We ran r2SCAN + T-matrix on Te on C's site in 3C-SiC [F-43m] (charge +1, 1 unpaired electron) (remark: not checked against measurements; the defect's scattering is probably a little low; a charged defect's resonance can depend on the cell's size; leaves out scattering by the defect's spin or reorientation) and found that its lowest resonant phonon-scattering frequency (sharp or broad, from the scattering phase shifts) is 3.9 THz.